First-principles data

Formula  System  Method  Remark  Al 2p3/2 relative binding energy (substrate line set to zero) [eV]
amorphous Al2O3 with a surface fluorine density of 7.2 nm⁻²  surface Al atom (bonded to F and 3 O, and to Cl of the adsorbate; 3.5 Å below the adsorbate-free surface's top heavy atom) beside intact adsorbed TaCl5, areal coverage of 0.90 per square nanometer  PBEsol ΔSCF on r²SCAN+rVV10 geometries  its lab check passed, but had no case like this; one small patch, and a learned potential made the glass; the surface is metastable, as it has a lower form; a bond of the surface opens  0.19